Calculated properties

1. bare Ta(110), surface Ta atom (bonded to 10 Ta, and to Cl of the adsorbate; level with the adsorbate-free surface's top heavy atom; one of 4 alike) beside the adsorbed product of the step HfCl4 → HfCl3* + Cl*, coverage 0.81 per nm²: PBEsol ΔSCF on r2SCAN+rVV10 geometries (remark: its lab check passed, but had no case like this; the product may have lower forms) core-level Ta 4f7/2 binding energy (from the Fermi level, calibrated to one measured line) 22.00 eV, core-level Ta 4f7/2 binding-energy shift (relative to the substrate's own line) 0.44 eV